GGA-PBE gives PtNiAl2 (100) [Pmn21] (slab thickness = 8.3 Å) a mean distance to the nearest neighbour of 2.493 Å, a distance between the film's outermost nuclei of 6.186 Å and a shortest distance between two atoms of 2.456 Å. GGA-PBEsol predicts that the (11-20) surface of MgGeN2 [P3m1] (11.2 Å film) has a mean distance to the nearest neighbour of 1.869 Å, a distance between the film's outermost nuclei of 10.20 Å and a shortest distance between two atoms of 1.748 Å.